First-principles data

Ni2AgAl3 (P3m1) | PET-OMat-S (machine-learned potential) | bulk modulus K: 115 GPa
InAlGa3Sb5 (Cm) | r²SCANh | median of the optical transition energies: 3.855 eV
KPb2C2O6F (P63/mmc), sheet, 1 layer | r²SCAN+D3(BJ) | energy of cleavage: 0.61 J m-2
HfSnS3Te (Cm), neutral sulfur vacancy (V_S) (site 6 of 6), 24-atom supercell, referenced to the pure elements | r²SCAN+D3(BJ) | ΔEf: 4.80 eV
Zr4AuIn3 (P4/mmm) | PET-OMAD-S (machine-learned potential) | elastic stiffness constant C44: 78.30 GPa | Poisson's ratio (Voigt–Reuss–Hill average): 0.305 | longitudinal wave velocity of the polycrystalline aggregate: 4.236 km/s | shear sound speed (polycrystalline): 2.245 km/s | ΘD (elastic): 272.4 K
YPt2Sn, (10-10) slab, roughly 12 Å in thickness, outermost Pt sites occupied by Au | HISS | N(E) within ~0.2 eV of EF: 0.371 states/eV per atom
YZr5N6 (C2/m), (010) surface, 9.7 Å film | hybrid DFT (HSE06) | workfunction: 2.53 eV
V5Sn (Cmmm) | MACE-MPA-0 (machine-learned potential) | ΘD (elastic): 394.3 K
GdNiGa (P-62m) | DFT (r2SCAN) (remark: doubtful: it includes the strain energy of another functional's geometry) | ΔEf: -0.59 eV/atom
Pd3PtGe2 (C2/c), (001) surface, 7.6 Å film | mBEEF (remark: doubtful: it includes the strain energy of another functional's geometry) | surface formation energy: 1.20 J m-2
Ba3Au4 (R-3), gold-site copper (Cu_Au) (site 1 of 3), 1 out of 16 | HISS | N(E) within ~0.4 eV of EF: 0.496 states/eV per atom
(010)-oriented Na2HOBr surface (P21/m), 7.4 Å thick | hybrid DFT (HSE06) | film thickness measured between the outermost atomic centers: 7.129 Å | minimum nearest-neighbour distance: 0.957 Å